Task: estimate the r²SCAN+rVV10 result for the (011) surface of InTeS [P21/c].
Answer: surface formation energy 0.44 J m⁻²

Q: What does r²SCAN+rVV10 give for Hg8Zn3TiTe12(010) surface [P1, triclinic]?
A: The surface formation energy is 0.33 J m⁻².

Task: estimate the GGA-PBEsol result for Sc2Ir3Al(100) surface [Cmmm, orthorhombic].
Answer: surface formation energy 2.21 J m⁻²

Task: estimate the r²SCAN result for Y15Au16Sb(110) surface [Fm-3m, cubic].
Answer: surface formation energy 1.02 J m⁻²

Task: estimate the r²SCAN+rVV10 result for Ag2ZnGeTe4(110) surface [I-4, tetragonal].
Answer: surface formation energy 0.56 J m⁻²

Q: What does r²SCAN give for MgAg7Zn4(100) surface [Cmmm, orthorhombic]?
A: The surface formation energy is 0.92 J m⁻².

Q: What does r²SCAN give for low-temperature tetragonal La2CoO4(100) surface?
A: The surface formation energy is 1.04 J m⁻².

Q: What does r²SCAN give for DyTaN2(110) surface [Pnma, orthorhombic]?
A: The surface formation energy is 1.86 J m⁻².

Task: estimate the r²SCAN result for WCr2(211) surface [I4/mmm, tetragonal].
Answer: surface formation energy 3.29 J m⁻²

Task: estimate the r²SCAN+rVV10 result for the (100) surface of Mg2GeO4 [Fd-3m].
Answer: surface formation energy 1.88 J m⁻²

Task: estimate the r²SCAN result for Ta5Ga3(213) surface [I4/mcm, tetragonal].
Answer: surface formation energy 2.40 J m⁻²

Task: estimate the r²SCAN+rVV10 result for Pt17MoO36(10-11) surface [P-3m1, trigonal] (remark: may be polar).
Answer: surface formation energy 1.52 J m⁻²